Computed values

TlPbBiF6 (Imm2)
functional: r2SCAN meta-GGA
theoretical density: 7.72 g/cm³
decomposition energy (negative if stable): 37 meV atom⁻¹
atomization energy per atom: 3.80 eV per atom